Calculated properties

According to HSE06 ΔSCF on r2SCAN+rVV10 geometries, a C atom (bonded to 3 H and C; one of 8 alike) of intact adsorbed Hf(NEt2)4 on amorphous SiO₂ surface at a coverage of 4.1 F atoms per nm² (coverage 0.69 per nm²) (remark: its lab check passed, but had no case like this; one small patch, and a learned potential made the glass; the surface is metastable, as it has a lower form) has a binding energy Eb of the carbon 1s level with respect to the vacuum level of the surface without adsorbates (calibrated to one measured line) of 290.43 eV. At the PBEsol ΔSCF on r2SCAN+rVV10 geometries level, a C atom (bonded to O and 2 C, and to O of the surface) of intact adsorbed hexafluoroacetylacetone (enol) on amorphous HfO₂ surface at a coverage of 6.7 F atoms per nm² (coverage 0.84 per nm²) (remark: its lab check passed, but had no case like this; one small patch, and a learned potential made the glass; the surface is metastable, as it has a lower form; a bond of the surface opens) shows a binding energy Eb of the carbon 1s level with respect to the vacuum level of the surface without adsorbates (calibrated to one measured line) of 294.12 eV. At the r2SCAN+rVV10//rev-vdW-DF2 level, the reaction Ru(CH2CHCH2)2(cod)* → Ru(CH2CHCH2)(CH2CCH2)(cod)* + H* on Ru(0001) precovered with 10.1 H per nm² (1.59 nm² cell, cod: 1,5-cyclooctadiene) (remark: the same calculation in rev-vdW-DF2 missed its lab check on clean surfaces' barriers; the search may have missed a lower arrangement of the layer; it binds differently on the clean surface) shows a change in apparent activation energy relative to the clean surface, both measured from the gas phase of 0.80 eV. At the r2SCAN+rVV10 level, the etch step (*Ge)2GeF2 + HF(g) + H2O(g) → (*Ge)GeF3 + *GeH + H2O(g) (HF breaking the Ge-Ge back bond, with H2O as the proton's relay; once the site has reacted with 1 HF) on Ge(111), with one H on each top Ge atom (1.25 nm² cell) (remark: its k-points omit Γ, so the gap may be too wide) shows a position of the slab's highest filled level prior to reaction, with the vacuum level set to zero of -5.20 eV, an energy of the lowest unoccupied state of the initial slab, referenced to vacuum of -3.65 eV and a vacuum-aligned highest occupied level of the product slab, free of gaseous products of -5.45 eV. According to HSE06 hybrid DFT, Y on Hf's site in HfZrO4 (space group Pc) (polar orthorhombic phase, Hf and Zr in alternate (001) planes, charge 0, spin 1/2, about C1 symmetry, nucleus: O with 2 Hf at 2.06 to 2.12 Å and 1 Zr at 2.18 Å, 2.7 Å from the atom with the most spin) (remark: a lower, rearranged state exists; the defect's images may have set the spin's place) has a ¹⁷O A_iso of -6.37 MHz, an anisotropic ¹⁷O hyperfine coupling constant b (A∥ = a + 2b) of -7.30 MHz, an oxygen-17 quadrupole coupling constant (QCC) of 1.01 MHz, a quadrupolar asymmetry parameter ηQ of 0.60, a local spin population from Voronoi analysis of 0.041 electrons and a Ns↑ − Ns↓ in the atom's PAW sphere of 0.001 electrons. At the r2SCAN+rVV10 level, Ta_5 on a bare (110)-oriented rutile TiO₂ substrate (unreacted with the surface) (remark: this method missed its lab check; rests on an intact structure that is metastable against reacting with the surface; depends on the slab's thickness) shows an E(heaped or upright) − E(flat-lying) of -1.58 eV. According to PBEsol on r2SCAN geometries, interstitial Ge in amorphous Cu₅₀Zr₅₀ (relaxed from the largest voids, mean over sites) (remark: not checked against measurements; a learned potential made the glass; other atoms move most in some hops) has a solution energy at the saddle point of the lowest-barrier hop, relative to bulk Ge of -0.31 eV. At the DD-PBE0 on HSE06 geometries level, the hydrogen–yttrium complex (Hᵢ–Y_{Hf}) in hafnon (HfO₄Si) (charge +1, spin 1/2, about C1 symmetry, nucleus: O with 1 Si at 1.60 Å, 1 Hf at 2.17 Å and 1 Y at 2.33 Å, 2.55 Å from the atom with the most spin) shows a ¹⁷O A_iso of -2.95 MHz, an anisotropic ¹⁷O hyperfine coupling constant b (A∥ = a + 2b) of -7.86 MHz, an oxygen-17 quadrupole coupling constant (QCC) of -3.54 MHz and a local spin population from Voronoi analysis of 0.043 electrons.